Simulation summary

r2SCAN meta-GGA gives AlMnBa2N3 [Cmce] a maximum atomic magnetic moment μ_max of 2.25 μB, a magnetic polarization J of 0.00 T and a FM stabilisation energy against the most favourable competing order of -123 meV per magnetic atom.